Compound & Space group & Method & Result \\
\hline
SrRhV2O8 & P-3m1 & r2SCAN & absorptive part of the interband relative permittivity at 0.5 eV 10; absorptive part of the interband relative permittivity at 0.75 eV 0.39; absorptive part of the interband relative permittivity at 1 eV 0.19; absorptive part of the interband relative permittivity at 1.25 eV 1.1; absorptive part of the interband relative permittivity at 1.5 eV 1.9; absorptive part of the interband relative permittivity at 2 eV 0.84 \\
Ca$_{3}$Zn$_{9}$Ga$_{2}$ & Immm & r2SCAN & absorptive part of the interband relative permittivity at 3 eV 9.5; absorptive part of the interband relative permittivity at 5 eV 4.7 \\